We ran DFT (PBEsol) on AgLi3H8N4 (space group I-4) (+3% biaxial strain in the (001) plane) and found that its electron effective mass m* is 0.51 mₑ.

When hexagonal Nb$_{4}$Sb$_{2}$O (space group P-6m2, No. 187) is calculated with DFT (PBE) (remark: doubtful: it includes the strain energy of another functional's geometry), the formation energy is -0.39 eV per atom.

We ran DFT (PBE) on Nb4C3Si (space group P63/mmc) and found that its DOS within ~0.4 eV of E$_{F}$ is 0.438 states/eV per atom.

When Ga5Al3N8 (space group Cm) (-2.4% biaxial strain in the (001) plane) is calculated with DFT (LDA), the m$_{h}$* (harmonic average over directions) is 0.588 mₑ.